DFT results

| Formula | Space group | System | Functional | Result |
|---|---|---|---|---|
| Co2Fe2PtNi3 | I4mm | - | PET-OMat-S (machine-learned potential) | min. optical phonon freq. at Γ (imag. as negative) 112.6 1/cm |
| TaCo2Al | Fm-3m | -2% biaxial strain in the (110) plane | r2SCAN | theoretical E_gap 0.00 eV |